Computed values

orthorhombic Zr₂ZnO (Cmcm) was studied in DFT-PBEsol, where its formation energy from the elements equals -1.46 eV atom⁻¹.

Be2Cu4SiGeSe8 (Imm2) was studied in DFT (LDA) (remark: doubtful: it includes the strain energy of another functional's geometry), where its formation energy from the elements equals -0.33 eV atom⁻¹.